Calculated properties

r²SCAN+U run on triclinic Ca₄Mg₃FeSi₈O₂₄ in P1 finished: hole eff. mass (a direction) = 48 m_0
r2SCAN run on orthorhombic La₂Cu₃Zn in Fmmm finished: R at λ = 450 nm = 42 %, R at λ = 550 nm = 65 %, R at λ = 633 nm = 78 %, R at λ = 650 nm = 80 %
r²SCAN+U shifted to the HSE06 gap run on orthorhombic Sr₄Fe₄O₁₁ in Pnnm finished: computed absorption onset energy minus bandgap = 0.09 eV, direct absorption onset at α = 10 μm⁻¹ = 1.08 eV, α_direct at λ = 589 nm = 19 per μm, ideal PCE at 0.5 μm absorber thickness (direct transitions only) = 20.3 %
r2SCAN run on Sc4NiGe8 in Pmm2 finished: average Bader volume of Sc = 11.4 Å3, average Bader volume of Ni = 14.2 Å3, average Bader volume of Ge = 21.4 Å3
r2SCAN run on rhombohedral Y₂CTe in R3m finished: V/N = 22.4 Å³/atom
r2SCAN run on tetragonal Ti₂CoB₂ in P4/mbm finished: absorptive part of the interband relative permittivity at 0.5 eV = 50, absorptive part of the interband relative permittivity at 0.75 eV = 30, absorptive part of the interband relative permittivity at 1 eV = 23, absorptive part of the interband relative permittivity at 1.25 eV = 23, absorptive part of the interband relative permittivity at 1.5 eV = 21, absorptive part of the interband relative permittivity at 2 eV = 21
r2SCAN run on cubic CaPdAuSn in F4̄3m, 119Sn Mössbauer effect finished: isomer shift (IS) at the Sn site relative to CaSnO₃ or SnO₂ = 1.90 mm/s, nuclear quadrupole splitting of Sn = 0.00 mm/s
r²SCAN+rVV10 run on rhombohedral La₅BiSb₄ in R3̄m finished: R at λ = 450 nm = 38 %, R at λ = 550 nm = 37 %, R at λ = 633 nm = 36 %, R at λ = 650 nm = 35 %
r2SCAN run on monoclinic LaY₂ in C2/m finished: Fermi-level density of states = 0.96 per eV per atom
r2SCAN run on TiCoBi in F-43m finished: Pugh's ductility index (B/G) = 2.18, longitudinal wave speed cL = 4.73 km s⁻¹, transverse speed of sound = 2.52 km s⁻¹, Debye sound velocity vD = 2.82 km s⁻¹, θD = 321 K, minimum lattice thermal conductivity = 0.80 W m-1 K-1
r²SCAN+rVV10 run on Ba6Rh2AsBr3 in C2/m finished: V/N = 35.5 Å³/atom
r2SCAN run on orthorhombic La₄Cu₃In in Pmm2 finished: unscreened Drude plasma energy = 2.78 eV, lowest principal unscreened plasma frequency = 2.17 eV, lowest plasmon excitation energy = 6.13 eV, −ε1/ε2 at 633 nm = 0.37, solar absorptance of an opaque sample = 40 %, daylight transmission at 10 nm thickness = 27 %
r2SCAN run on HfZr3S6 in C2/m finished: Bader partial charge averaged over Hf sites = 2.07 e, Bader partial charge averaged over Zr sites = 1.90 e, Bader partial charge averaged over S sites = -1.30 e
r2SCAN run on cubic La₄IrGa₁₂ in Im3̄m finished: G-modulus = 54.6 GPa, elastic modulus = 133 GPa, Poisson's ratio σ = 0.22, density = 7.55 g cm⁻³, hydrostatic bulk modulus = 78.3 GPa, universal anisotropy = 0.00
r2SCAN run on tetragonal Pd₄PtAu in P4/mmm finished: computed E_gap = 0.00 eV
r2SCAN run on Ta4C3N in Pm-3m finished: Vzz at the C nucleus = 0.13 ×10²¹ V/m², asymmetry parameter η of the C EFG tensor = 0.00, Vzz at the N nucleus = 0.00 ×10²¹ V/m²